DD-RSH-CAM gives PSeF3 in Pmn21 (at 8 GPa) a theoretical E_gap of 6.53 eV. HSE06+D3(BJ) predicts that an isolated sheet of SnGeBi₄Se₈ has a theoretical E_gap of 0.26 eV. HSE06+D3 predicts that C₃H₈ClNO₄ in P2₁/c, no. 14 (at 2 GPa) has a theoretical E_gap of 8.38 eV. HSE06 gives TiRuPtZn in F-43m, no. 216 a theoretical E_gap of 0.00 eV. PBEsol predicts that Cu₃In₂ in Fddd, no. 70 has a theoretical E_gap of 0.00 eV. HSE06 gives Y₂NiZn in P2₁/m, no. 11 (+1.6% strain applied along the [001] axis) a theoretical E_gap of 0.00 eV. PBEsol+SOC gives RbLiIrF₆ in P312, no. 149 a theoretical E_gap of 0.39 eV. r2SCAN predicts that MgGa₂Se₂S₂ in C2, no. 5 has a theoretical E_gap of 2.10 eV. PBEsol predicts that OsBi₆O₁₂ in R-3, no. 148 (at 12 GPa) has a theoretical E_gap of 0.00 eV. B3PW91 gives SiSn in P6₃mc, no. 186 a theoretical E_gap of 1.20 eV. HSE06 gives Al₂In₂PAsSb₂ in Amm2, no. 38 a theoretical E_gap of 0.80 eV. r2SCAN gives PdZn₈ in I4/mmm, no. 139 a theoretical E_gap of 0.00 eV. PBEsol+DMFT predicts that MnSn₆ in Cmcm, no. 63 (at 4 GPa) has a theoretical E_gap of 0.00 eV. HISS gives Nb₂V₃Mo in R-3m, no. 166 (using the Nb₂Cr₃Mo cell parameters) a theoretical E_gap of 0.00 eV. DD-r²SCANH gives CO₂ (carbon dioxide) in Pbcn, no. 60 a theoretical E_gap of 12.04 eV. sX-LDA gives O (oxygen) in P4₂/mnm, no. 136 (at 2 GPa) a theoretical E_gap of 5.12 eV. HSE06 predicts that RuRhCo2Al4 in I4/mmm has a theoretical E_gap of 0.00 eV. r2SCAN gives Cu₂In₂Te₃S in C2, no. 5 a theoretical E_gap of 0.41 eV. PBEsol gives Ca2IrGaO6 in C2/m a theoretical E_gap of 0.00 eV. mTASK gives Ba₂In₅Al₃ in P-4m2, no. 115 (at 2 GPa) a theoretical E_gap of 0.00 eV. PBEsol predicts that alpha-niobium(IV) oxide (+1.2% [001]/[110] shear strain) has a theoretical E_gap of 0.40 eV. Experimentally, unstrained NbO2 (I41/a) has a band gap of 0.88 eV. HSE06 gives Zr₅Al₂Ge₃ in R-3m, no. 166 a theoretical E_gap of 0.00 eV. r2SCAN predicts that GeSbTe₃ in P2₁/m, no. 11 (+1.5% [010]/[100] shear strain) has a theoretical E_gap of 0.00 eV. HSE06 predicts that WSi in P2₁3, no. 198 (+1.5% strain applied along the [111] axis) has a theoretical E_gap of 0.00 eV. HSE06+D3(BJ) predicts that W₄Te₇S in Pm, no. 6 (-0.75% isotropic strain within the (001) plane) has a theoretical E_gap of 0.00 eV. HSE06+D3(BJ) gives Ti₂PtS₆ in C2/m, no. 12 (at 6 GPa) a theoretical E_gap of 0.33 eV. r2SCAN predicts that In₂SnBr₂I₄ in C2/m, no. 12 has a theoretical E_gap of 0.56 eV. rev-vdW-DF2 predicts that ScCl₃ (scandium trichloride) in Pmmn, no. 59 has a theoretical E_gap of 2.63 eV. HSE06 predicts that Li₃BiO₄ in I-43m, no. 217 (using the Li₃NbO₄ cell parameters) has a theoretical E_gap of 3.25 eV. DD-RSH-CAM gives Al4P3As in R3m a theoretical E_gap of 2.34 eV. MS-B86bl gives Ag₂CdSnSTe₃ in Cm, no. 8 (Cm configuration, 67% heteroatomic pairs) (remark: doubtful: the gap is so narrow that the bands may be crossed or inverted) a theoretical E_gap of 0.04 eV. GW (G0W0@PBEsol) gives antifluorite potassium chlorostannate (+2% isotropic strain within the (001) plane) a theoretical E_gap of 4.93 eV.